{"formula": "ZrTa3C4", "sg": "Pm-3m", "xc": "r²SCAN", "remark": "doubtful: it includes the strain energy of another functional's geometry", "ΔH_mix relative to ZrC (Fm-3m) and TaC (Fm-3m) [meV per atom]": -4.562}
{"formula": "ZrTaC2", "sg": "P4/mmm", "xc": "WC", "remark": "doubtful: it includes the strain energy of another functional's geometry", "ΔH_mix relative to ZrC (Fm-3m) and TaC (Fm-3m) [meV per atom]": -5.313}